DFT results

Crystal, Symmetry, Functional, Calculated band gap [eV], experiment
Ag2Mo3O16Te3, "C2, no. 5", DD-RSH-CAM+SOC, 4.34, band gap = 2.85 eV